crystal; space group; theory; result
KBiGeS4; P21/c; r2SCAN shifted to the HSE06 gap+SOC; "computed absorption onset relative to the band gap 0.15 eV; optical absorption edge at 10 μm⁻¹ (direct transitions only) 2.62 eV; α at 589 nm (direct transitions only) 0.00 per μm; ideal solar conversion efficiency of a 0.5 micron thick PV cell without phonon-assisted absorption 14.1 %"
SrNiAl4; Pmma; DFT-r2SCAN; "ratio of absorption cross-section to particle volume for a small sphere suspended in water at wavelengths of 400 to 700 nm 11 μm²/μm³; ratio of absorption cross-section to particle volume for a small sphere suspended in water at wavelengths of 700 to 1350 nm 3.4 μm²/μm³"
MgAg2; Cmcm; DFT-r2SCAN; "interband contribution to ε2 at 0.5 eV 51; interband contribution to ε2 at 0.75 eV 49; interband contribution to ε2 at 1 eV 25; interband contribution to ε2 at 1.25 eV 16; interband contribution to ε2 at 1.5 eV 9.7; interband contribution to ε2 at 2 eV 3.8"
Li4PbPdO6; C2; DFT-HSE06; "computed smallest direct gap 3.71 eV; computed E_gap with SO coupling 3.53 eV; computed lowest direct bandgap including spin-orbit interaction 3.71 eV"
SrZnAl; P-6m2; DFT-r2SCAN; "bare intraband plasma frequency ħω_p 4.75 eV; lowest of the three principal unscreened plasma energies 3.96 eV; lowest plasmon energy ħω_pl 11.27 eV; −Re(ε)/Im(ε) at a wavelength of 633 nm 1.3; solar absorptance of an opaque sample 37 %; visible light transmittance of a 10 nm film 57 %"
Rb2AgSb; Cmcm; r2SCAN+rVV10; effective mass of electrons 0.44 m_0
RbK2Rh3F12; R-3m; DFT-HSE06; computed electronic band gap 3.33 eV
CeNiF6; Fm-3m; DFT-HSE06; computed electronic band gap 3.20 eV
CaLa2Se4; I-42d; r2SCAN+rVV10; "band gap pressure coefficient -43.4 meV/GPa; computed band-gap deformation potential dE_g/d ln V 2.69 eV; computed change in the smallest direct energy gap per unit volumetric strain 1.51 eV; bulk modulus 61.9 GPa"
C26H34Br2N2; P-1; r2SCAN+rVV10; effective mass of electrons 3.80 m_0
Tm4O4(BO3)Cl; P21/c; DFT-r2SCAN; "mh* (∥ b) 4.9 m_0; hole effective mass at 8° from the normal to the ab plane 6.4 m_0; hole effective mass mh* at 8° from [100] 17 m_0"
Sr2CaAg; Cmcm; DFT-r2SCAN; "occupation n_4d per Ag atom 9.9; mean energy of the filled silver 4d states measured from the Fermi level -5.01 eV"
CuMg30AlO32; P4/mmm; DFT-r2SCAN; "G-modulus 127 GPa; modulus of elasticity 305 GPa; transverse contraction ratio 0.20; density 3.72 g/cm3; bulk modulus 168 GPa; universal anisotropy index A^U 0.21"
Cs2CuFe3F12; P-1; r2SCAN+U; "occupation n_5p per Cs atom 6.0; mean energy of the filled cesium 5p states measured from the valence band edge -8.14 eV; occupation n_3d per Cu atom 9.1; mean energy of the filled copper 3d states measured from the valence band edge -3.01 eV; occupation n_3d per Fe atom 5.7; mean energy of the filled iron 3d states measured from the valence band edge -6.37 eV"
CuGeAsSe; R3m; DFT-r2SCAN; "G-modulus 31.7 GPa; modulus of elasticity 82.8 GPa; transverse contraction ratio 0.30; density 5.54 g/cm3; bulk modulus 70.3 GPa; universal anisotropy index A^U 0.59"
Ba3GaGe3; Imm2; DFT-r2SCAN; "ratio of absorption cross-section to particle volume for a small sphere suspended in water at wavelengths of 400 to 700 nm 12 μm²/μm³; ratio of absorption cross-section to particle volume for a small sphere suspended in water at wavelengths of 700 to 1350 nm 7.5 μm²/μm³"
Ag2ZnIn; P4/mmm; DFT-r2SCAN; "Drude plasma frequency 7.43 eV; root-mean-square Fermi velocity 13.6 ×10⁵ m/s; ρ·λ 12.8 ×10⁻¹⁶ Ω m²; minimum plasma frequency 6.24 eV; largest principal plasma frequency 7.95 eV; ρλ product along the best axis 11.5 ×10⁻¹⁶ Ω m²"
C6H4CdN2O4S3; P212121; r2SCAN+rVV10; splitting of the top two valence bands 0.00 eV
SrV6O11; P21/m; r2SCAN+U shifted to the HSE06 gap; "long-wavelength index of refraction 2.68; clamped-ion dielectric permittivity ε(∞) 7.16; RI at 589 nm 2.99; long-wavelength Δn 0.278; 589 nm birefringence 1.058; optical absorption edge at 1 μm⁻¹ (direct transitions only) 1.43 eV"
SrCaGa2Sn2; P63/mmc; DFT-r2SCAN; "mean Bader basin volume V_Bader of Sr 19.7 Å³; mean Bader basin volume V_Bader of Ca 16.1 Å³; mean Bader basin volume V_Bader of Ga 25.1 Å³; mean Bader basin volume V_Bader of Sn 38.4 Å³"
Mg6Rh2Au; P-3m1; DFT-r2SCAN; "occupation n_4d per Rh atom 9.0; mean energy of the filled rhodium 4d states measured from the Fermi level -2.05 eV; occupation n_5d per Au atom 9.8; mean energy of the filled gold 5d states measured from the Fermi level -5.43 eV"
HfNb2; I4/mmm; DFT-r2SCAN; "magnitude of the Nb quadrupole coupling constant 30.9 MHz; highest nuclear quadrupole resonance frequency of niobium 5.15 MHz"
Cu6AuZn5; Immm; DFT-r2SCAN; bulk modulus B0 140 GPa
RaFe2(P2O7)2; P-1; r2SCAN+U shifted to the HSE06 gap; "optical absorption edge at 1 μm⁻¹ (direct transitions only) 4.18 eV; computed absorption onset relative to the band gap 0.06 eV; optical absorption edge at 10 μm⁻¹ (direct transitions only) 4.29 eV; α at 589 nm (direct transitions only) 0.00 per μm; ideal solar conversion efficiency of a 0.5 micron thick PV cell without phonon-assisted absorption 0.0 %"